Computed values

Within PET-MAD-S 1.6 (machine-learned potential), the Va_Sr⁰ defect in tetragonal Sr2Zn3Ga5 [P-4m2] (30-atom supercell, elemental reference states) is found to have a formation energy of 3.25 eV.
The Ge_Ta⁰ defect in tetragonal YTaGe [I4/mmm] (30-atom supercell, elemental reference states) was studied in r2SCAN+SOC (remark: doubtful: it includes the strain energy of another functional's geometry), where its formation energy equals 0.15 eV.
Within DFT (r2SCAN), a neutral Rb vacancy in Rb2PbTe2 [Ibam] (30-atom cell, from the pure elements) is found to have a formation energy of 2.41 eV.
The Va_N⁰ defect (site 7 of 8) in trigonal InGa6AlN8 [P3m1] (48-atom supercell, elemental reference states) was studied in hybrid DFT (HSE06) (remark: doubtful: it includes the strain energy of another functional's geometry), where its formation energy equals 4.26 eV.
A neutral Li interstitial in NbW3Se6Te2 [Pm] (24-atom cell, from the pure elements) was studied in r2SCAN+rVV10 (remark: doubtful: the cells may differ in a second way, such as a distortion that only some of them made, so their differences needn't come from the stated change), where its formation energy equals -1.22 eV.
Within rVV10, the Va_Cd⁰ defect (site 4 of 6) in rhombohedral Cd6ZnS4Se3 [R3m] (42-atom supercell, elemental reference states) (remark: doubtful: it includes the strain energy of another functional's geometry) is found to have a formation energy of 3.53 eV.
The Va_Ag⁰ defect (site 2 of 6) in orthorhombic Ag11CuSn3Sb [Pmm2] (32-atom supercell, elemental reference states) was studied in vdW-DF2 (remark: doubtful: it includes the strain energy of another functional's geometry), where its formation energy equals -0.89 eV.
A neutral Fe-on-In antisite in Fe3In [P63/mmc] (24-atom cell, In-rich) was studied in DFT (r2SCAN), where its formation energy equals 0.70 eV.
Within hybrid DFT (HSE06), the Va_Ag⁰ defect in tetragonal AgCu2Al [P4mm] (32-atom supercell, elemental reference states) (remark: doubtful: it includes the strain energy of another functional's geometry) is found to have a formation energy of 0.91 eV.
Within DFT (PBEsol), the Va_Se⁰ defect (next to 4 Cu) in orthorhombic Cu4TeSe5 [Pmmn] (40-atom supercell, elemental reference states) is found to have a formation energy of 0.98 eV.
Within WC, the Va_Al⁰ defect (site 2 of 2) in monoclinic Y4Al2O9 [P21/c] (60-atom supercell, elemental reference states) (remark: doubtful: it includes the strain energy of another functional's geometry) is found to have a formation energy of 11.95 eV.
The Va_Ta⁰ defect (site 1 of 3) in tetragonal Ta5Mo4Fe [P4/mmm] (40-atom supercell, elemental reference states) was studied in SevenNet-0 (machine-learned potential), where its formation energy equals 3.18 eV.
The Va_Zr⁰ defect in tetragonal Zr2AgS4 [I41/amd] (28-atom supercell, elemental reference states) was studied in PET-OMat-S (machine-learned potential), where its formation energy equals 3.48 eV.
The Co_Nb⁰ defect (next to 12 Co, 3 Nb and 1 Ta) in trigonal TaNb3Co8 [P3m1] (36-atom supercell, elemental reference states) was studied in r2SCAN+rVV10, where its formation energy equals 0.21 eV.
The Sc_Hf⁰ defect in tetragonal Sc3HfZn4 [P4/mmm] (32-atom supercell, elemental reference states) was studied in DFT (r2SCAN), where its formation energy equals -0.36 eV.
Within DFT (PBEsol), the Ga_i⁰ defect in hexagonal Ba3CaGa3 [P63/mmc] (42-atom supercell, elemental reference states) is found to have a formation energy of 0.63 eV.